Simulation summary

DFT (PBEsol) gives Fe substituting for Co in Zr2Co6B (space group Fm-3m) (1 in 24) a substitution energy E_sub of 0.5 eV.
DFT-LDA gives In substituting for Cd (InCd) in ordered Cd0.25Hg0.75Se (space group I-42m) (1 in 4) (remark: doubtful: it includes the strain energy of another functional's geometry) a substitution energy E_sub of 0.2 eV.
r2SCAN meta-GGA predicts that Na at a substitutional site (NaW) in body-centered cubic tungsten (1 in 32) has a substitution energy E_sub of 3.9 eV.
HSE06 hybrid DFT predicts that Cd substituting for Ga in GaAl4As2Sb3 (space group I-4m2) (1 in 5) has a substitution energy E_sub of 1.0 eV.
PET-OMat-S (machine-learned potential) predicts that Mn substituting for Si (MnSi) in CaF2-type nickel disilicide (1 in 16) has a substitution energy E_sub of 0.0 eV.
r2SCAN meta-GGA predicts that S substituting for O (SO) (site 1 of 2) in TaLa2NaO6 (space group R3) (1 in 24) (remark: doubtful: it includes the strain energy of another functional's geometry) has a substitution energy E_sub of 3.5 eV.
DFT (PBEsol) predicts that Fe substituting for Nb in Nb2AlC MAX phase (space group P63/mmc) (1 in 16) has a substitution energy E_sub of 1.9 eV.
SevenNet-l3i5 (machine-learned potential) gives Al substituting for In (AlIn) in InRhFeHf (space group F-43m) (1 in 8) a substitution energy E_sub of -1.0 eV.
r2SCAN+SOC gives Bi substituting for Nb (BiNb) in NbHf3N4 (space group R-3m) (1 in 4) a substitution energy E_sub of 7.0 eV.
DFT (PBEsol) predicts that Co substituting for Cu (CoCu) (site 1 of 3) in Cu9HfMg2 (space group R-3m) (1 in 36) has a substitution energy E_sub of 0.5 eV.
DFT-LDA predicts that Cl substituting for S (ClS) in ordered Hf2Se0.5S0.5 (space group P-6m2) (1 in 4) (remark: doubtful: it includes the strain energy of another functional's geometry) has a substitution energy E_sub of 1.6 eV.
AM05 predicts that Zn substituting for Li (ZnLi) in lithium chloride (LiCl) (space group F-43m) (1 in 27) (remark: doubtful: it includes the strain energy of another functional's geometry) has a substitution energy E_sub of 3.8 eV.
vdW-DF predicts that Se substituting for Sb (site 2 of 3) in Ga6P2AsSb3 (space group P3m1) (1 in 9) (remark: doubtful: it includes the strain energy of another functional's geometry) has a substitution energy E_sub of -0.7 eV.
rev-vdW-DF2 predicts that Zn substituting for Al (ZnAl) (7-fold site) in Al3LaGe2 (space group P63/mmc) (1 in 18) (remark: doubtful: it includes the strain energy of another functional's geometry) has a substitution energy E_sub of 0.0 eV.
HSE06 hybrid DFT predicts that Ta substituting for Ca (site 2 of 3) in Ca2MgAg3 (space group P-3m1) (1 in 12) has a substitution energy E_sub of 2.5 eV.
WC gives Hg substituting for In (HgIn) in InSbSnS (space group R3m) (1 in 8) (remark: doubtful: it includes the strain energy of another functional's geometry) a substitution energy E_sub of 0.5 eV.
DFT-LDA predicts that Ga substituting for Pb (GaPb) (site 2 of 7) in Pb7S3Se3Te (space group P1) (1 in 14) has a substitution energy E_sub of 0.8 eV.
HSE06 hybrid DFT predicts that Bi substituting for Zr (BiZr) (8-fold site) in D88 Zr5Si3 (1 in 20) has a substitution energy E_sub of 3.3 eV.
r2SCAN+SOC gives Cd substituting for Al in CoAl2 (space group P4/mmm) (1 in 16) (remark: doubtful: it includes the strain energy of another functional's geometry) a substitution energy E_sub of 1.2 eV.
HSE06 hybrid DFT predicts that N substituting for C (NC) in BaCF (space group C2/m) (1 in 8) has a substitution energy E_sub of -0.6 eV.
r2SCAN+rVV10 predicts that Si substituting for Ga (SiGa) in GaZnIr2 (space group Fm-3m) (1 in 8) has a substitution energy E_sub of -0.7 eV.
r2SCAN meta-GGA gives Au substituting for Ni (AuNi) in NiCo2Rb2S4 (space group Fmmm) (1 in 4) a substitution energy E_sub of 1.7 eV.
HSE06+D3(BJ) gives As substituting for S (AsS) (site 2 of 5) in ordered HfSnS2.5Se1.5 (space group Pm) (1 in 10) (remark: doubtful: it includes the strain energy of another functional's geometry) a substitution energy E_sub of 3.2 eV.
MS-B86bl gives K substituting for La (KLa) in Co2LaBP (space group I4mm) (1 in 5) (remark: doubtful: it includes the strain energy of another functional's geometry) a substitution energy E_sub of 2.9 eV.